According to r²SCAN, Cu in dilute solid solution in Mn3SnN antiperovskite (remark: it replaces Sn; with a chemical potential of -0.14 eV for the replaced atom) has a solution enthalpy referenced to the pure solute element of 0.45 eV. At the HSE level, the Al–vacancy complex (Al_Ga–V_Ga) in monoclinic Ga2O3 (remark: Al_Ga–v_Ga can rearrange into a lower defect; another spin is within 0.1 eV) shows a net magnetic moment of the defect with charge 0 of 3 μ_B. According to r²SCAN, the (1-32) facet of Lu4Zr3O12 in P1, no. 1 (top layer O, then Lu4Zr3O11, from the bulk band edges) has an electron affinity χ of 1.17 eV. According to r2SCAN+rVV10, the (101) surface of Ba4P2O in I4/mmm (ending in BaO over Ba, from the bulk band edges) has a valence band maximum below the vacuum level of 2.25 eV.